First-principles data

Ti6In2P in P-62m / DFT-LDA / density of electronic states g(E) within roughly 0.2 eV on either side of the Fermi level 0.862 states/eV per atom
Pd3InC in Pm-3m / WC / density of electronic states g(E) within roughly 0.2 eV on either side of the Fermi level 0.380 states/eV per atom
TaSi2C3 in P3m1, same cell size and shape as TiSi2C3 / HSE06 hybrid DFT / density of electronic states g(E) within roughly 0.2 eV on either side of the Fermi level 0.242 states/eV per atom
La2PtS in R-3m, same cell size and shape as La2PtSe / r²SCAN+SOC / density of electronic states g(E) within roughly 0.2 eV on either side of the Fermi level 0.577 states/eV per atom / mean magnitude of the group velocity on the Fermi surface 2.176 10⁵ m/s